Calculated properties

gaseous IrCp(CO)(py), name: carbonyl(cyclopentadienyl)(pyridine)iridium by G0W0@ωB97X-D3(BJ)//ωB97X-D3(BJ) (remark: not checked against measurements) -> binding energy of occupied level 25 (counted from the highest, with levels of like energy grouped) 24.8 eV, binding energy of occupied level 26 (counted from the highest, with levels of like energy grouped) 25.9 eV, binding energy of occupied level 27 (counted from the highest, with levels of like energy grouped) 26.8 eV, binding energy of occupied level 28 (counted from the highest, with levels of like energy grouped) 29.8 eV, binding energy of occupied level 29 (counted from the highest, with levels of like energy grouped) 32.4 eV
gaseous HfCl3(OPh), name: trichloro(phenoxo)hafnium by G0W0@ωB97X-D3(BJ)//ωB97X-D3(BJ) (remark: not checked against measurements) -> binding energy of occupied level 25 (counted from the highest, with levels of like energy grouped) 31.5 eV